Simulation summary

When Zn3S2Se [P3m1] (+3% biaxial strain in the (0001) plane, other dimensions held) is calculated with DFT (PBEsol), the ΔE vs. the undeformed cell is 17.91 meV/atom and the mean biaxial stress (tension positive) is 4.625 GPa.
When Cs2CdS2 [Ibam] (+1.6% biaxial strain in the (010) plane, other dimensions held) is calculated with MACE-MPA-0 (machine-learned potential), the ΔE vs. the undeformed cell is 2.708 meV/atom and the mean biaxial stress (tension positive) is 0.723 GPa.
When AuGaTe2 [I-42d] (+3.6% uniaxial strain along [110], other dimensions held) is calculated with DFT (PBEsol), the ΔE vs. the undeformed cell is 10.20 meV/atom and the axial stress under uniaxial loading (tensile positive) is 2.988 GPa.
When K2CaH3F [Immm] (+0.5% biaxial strain in the (001) plane) is calculated with PBEsol+D4, the ΔE vs. the undeformed cell is 0.211 meV/atom and the mean biaxial stress (tension positive) is 0.357 GPa.